Calculated properties

tetragonal Hf4PdCu (P4/mmm) by DFT-r2SCAN -> formation energy from the elements -0.33 eV atom⁻¹